Crystal; Case; Method; Remark; Energy of mixing from CaBiS2F and BaBiS2F as such sheets [meV/atom]
Bi4Ca3BaS8F4; ultrathin sheet; r²SCAN; doubtful: the cell and its end members may not have kept one structure; 13.05